First-principles data

baddeleyite-type hafnium oxide, H–Ba defect pair (H<sub>i</sub>–Ba<sub>Hf</sub>), charge 0, spin 1/2, about C1 symmetry, nucleus: Hf with 7 O at 1.98 to 2.35 Å, 2.28 Å from the atom with the most spin
functional: PBEsol on HSE06 geometries
remark: this charge is never the stable one; the isotropic part lacks core polarization
¹⁷⁷Hf isotropic hyperfine parameter a<sub>iso</sub>: -15.5 MHz
dipolar ¹⁷⁷Hf hyperfine coupling constant T (A∥ = a<sub>iso</sub> + 2T): -0.40 MHz